First-principles data

Task: estimate the r2SCAN result for orthorhombic Pd4Zn in Fdd2, No. 43.
Answer: plasma frequency 2.89 eV, rms Fermi velocity 2.08 ×10⁵ m/s, resistivity times mean free path 14.9 ×10⁻¹⁶ Ω m², lowest plasma frequency 2.72 eV, highest plasma frequency 3.14 eV and resistivity times mean free path along best axis 13.5 ×10⁻¹⁶ Ω m²

Q: What does r2SCAN give for tetragonal CoRhGe in P4/nmm, No. 129?
A: The plasma frequency is 3.20 eV, the rms Fermi velocity is 3.97 ×10⁵ m/s, the resistivity times mean free path is 22.2 ×10⁻¹⁶ Ω m², the lowest plasma frequency is 2.32 eV, the highest plasma frequency is 3.56 eV and the resistivity times mean free path along best axis is 18.0 ×10⁻¹⁶ Ω m².

Q: What does r2SCAN give for orthorhombic Ag2TeO4 in Fddd, No. 70?
A: The plasma frequency is 0.42 eV, the rms Fermi velocity is 1.79 ×10⁵ m/s, the resistivity times mean free path is 749 ×10⁻¹⁶ Ω m², the lowest plasma frequency is 0.35 eV, the highest plasma frequency is 0.49 eV and the resistivity times mean free path along best axis is 471 ×10⁻¹⁶ Ω m².

Task: estimate the r2SCAN result for monoclinic ordered Zr2CoAs0.5P0.5 in Pm, No. 6.
Answer: plasma frequency 2.12 eV, rms Fermi velocity 2.12 ×10⁵ m/s, resistivity times mean free path 24.8 ×10⁻¹⁶ Ω m², lowest plasma frequency 1.87 eV, highest plasma frequency 2.24 eV and resistivity times mean free path along best axis 22.1 ×10⁻¹⁶ Ω m²

Q: What does r2SCAN give for tetragonal Cu2AuSiSe4 in I-42m, No. 121?
A: The plasma frequency is 2.37 eV, the rms Fermi velocity is 2.39 ×10⁵ m/s, the resistivity times mean free path is 23.3 ×10⁻¹⁶ Ω m², the lowest plasma frequency is 2.14 eV, the highest plasma frequency is 2.48 eV and the resistivity times mean free path along best axis is 20.5 ×10⁻¹⁶ Ω m².

Task: estimate the r2SCAN result for tetragonal MgNiRh2 in I-4m2, No. 119.
Answer: plasma frequency 3.51 eV, rms Fermi velocity 2.66 ×10⁵ m/s, resistivity times mean free path 12.2 ×10⁻¹⁶ Ω m², lowest plasma frequency 2.85 eV, highest plasma frequency 3.80 eV and resistivity times mean free path along best axis 10.5 ×10⁻¹⁶ Ω m²

Q: What does r2SCAN give for tetragonal La2Ir3CuSi4 in P-4m2, No. 115?
A: The plasma frequency is 3.98 eV, the rms Fermi velocity is 4.48 ×10⁵ m/s, the resistivity times mean free path is 15.1 ×10⁻¹⁶ Ω m², the lowest plasma frequency is 2.04 eV, the highest plasma frequency is 4.66 eV and the resistivity times mean free path along best axis is 11.4 ×10⁻¹⁶ Ω m².

Q: What does r2SCAN give for tetragonal Hf2Pt3Zn in P4mm, No. 99?
A: The plasma frequency is 4.01 eV, the rms Fermi velocity is 5.93 ×10⁵ m/s, the resistivity times mean free path is 18.9 ×10⁻¹⁶ Ω m², the lowest plasma frequency is 2.89 eV, the highest plasma frequency is 4.46 eV and the resistivity times mean free path along best axis is 15.2 ×10⁻¹⁶ Ω m².

Q: What does r2SCAN give for ZrMn in Fd-3m?
A: The plasma frequency is 1.06 eV, the rms Fermi velocity is 1.07 ×10⁵ m/s, the resistivity times mean free path is 51.9 ×10⁻¹⁶ Ω m² and the spin polarisation of current is 19 %.

Q: What does r2SCAN give for orthorhombic Rh5IrAl6 in Cmmm, No. 65?
A: The plasma frequency is 4.72 eV, the rms Fermi velocity is 6.80 ×10⁵ m/s, the resistivity times mean free path is 18.2 ×10⁻¹⁶ Ω m², the lowest plasma frequency is 4.61 eV, the highest plasma frequency is 4.80 eV and the resistivity times mean free path along best axis is 17.5 ×10⁻¹⁶ Ω m².

Task: estimate the r2SCAN result for tetragonal SrRh4As2 in P42/mnm, No. 136.
Answer: plasma frequency 3.88 eV, rms Fermi velocity 4.23 ×10⁵ m/s, resistivity times mean free path 14.3 ×10⁻¹⁶ Ω m², lowest plasma frequency 2.78 eV, highest plasma frequency 5.44 eV and resistivity times mean free path along best axis 7.29 ×10⁻¹⁶ Ω m²

Task: estimate the r2SCAN result for orthorhombic Sc2PdGa3 in Fmmm, No. 69.
Answer: plasma frequency 4.14 eV, rms Fermi velocity 4.53 ×10⁵ m/s, resistivity times mean free path 14.2 ×10⁻¹⁶ Ω m², lowest plasma frequency 3.18 eV, highest plasma frequency 5.48 eV and resistivity times mean free path along best axis 8.71 ×10⁻¹⁶ Ω m²

Task: estimate the r2SCAN result for orthorhombic Ba3Ag4In4 in Immm, No. 71.
Answer: plasma frequency 3.86 eV, rms Fermi velocity 4.90 ×10⁵ m/s, resistivity times mean free path 17.7 ×10⁻¹⁶ Ω m², lowest plasma frequency 3.04 eV, highest plasma frequency 4.33 eV and resistivity times mean free path along best axis 14.0 ×10⁻¹⁶ Ω m²

Task: estimate the r2SCAN result for rhombohedral Ti6CTe in R-3m, No. 166.
Answer: plasma frequency 2.56 eV, rms Fermi velocity 2.54 ×10⁵ m/s, resistivity times mean free path 20.4 ×10⁻¹⁶ Ω m², lowest plasma frequency 2.41 eV, highest plasma frequency 2.85 eV and resistivity times mean free path along best axis 15.7 ×10⁻¹⁶ Ω m²

Q: What does r2SCAN give for HfMn4Ga in F-43m?
A: The plasma frequency is 2.00 eV, the rms Fermi velocity is 1.95 ×10⁵ m/s and the resistivity times mean free path is 26.8 ×10⁻¹⁶ Ω m².

Q: What does r2SCAN give for tetragonal Sc2WIr5B2 in P4/mbm, No. 127?
A: The plasma frequency is 4.71 eV, the rms Fermi velocity is 4.73 ×10⁵ m/s, the resistivity times mean free path is 12.0 ×10⁻¹⁶ Ω m², the lowest plasma frequency is 1.99 eV, the highest plasma frequency is 7.66 eV and the resistivity times mean free path along best axis is 4.93 ×10⁻¹⁶ Ω m².